First-principles data

Cs$_{6}$K$_{4}$AgAuBi$_{4}$ [C2/m] by DFT-LDA → theoretical band-gap energy 0.33 eV
A15 triniobium aluminide, Cr atom occupying an Al lattice site (Cr$_{Al}$), 1-in-16 replacement by HSE06 hybrid DFT (remark: doubtful: the cell isn't fully relaxed) → ΔE$_{sub}$ 1.91 eV
Nb4AlSiC2 [P-6m2] by r2SCAN+SOC → N(E) within ~0.4 eV of E$_{F}$ 0.361 states/eV per atom
Mg$_{2}$LaPd intermetallic [Cmcm], (001) slab, 12.4 Å thick by PET-MAD-S 1.6 (machine-learned potential) → γ$_{surf}$ 1.04 J/m2
YbMgGe [Pnma], neutral Yb vacancy, 24-atom cell, from the pure elements by AM05 (remark: doubtful: it includes the strain energy of another functional's geometry) → E$_{f}$ 2.84 eV
beta′-MoO3 [P21/c] by B1WC → theoretical largest energy gap near the Fermi level 2.821 eV, theoretical energy gap between occupied and unoccupied states 2.821 eV [experiment: MoO3 (Pnma): optical gap 3.05 eV (approximate)]
Si$_{2}$CGe [Pmc2$_{1}$], neutral Si vacancy (V$_{Si}$) (site 4 of 4), 32-atom host supercell by r2SCAN meta-GGA (remark: doubtful: a label or description may not fit the structure that was computed) → average outward displacement of the defect's nearest neighbors 0.319 Å
BaZnAl$_{3}$ intermetallic, (100) film, ~13 Å thick, outermost Zn replaced by Cd by DFT (PBEsol) (remark: doubtful) → N(E) within ~0.2 eV of E$_{F}$ 0.438 states/eV per atom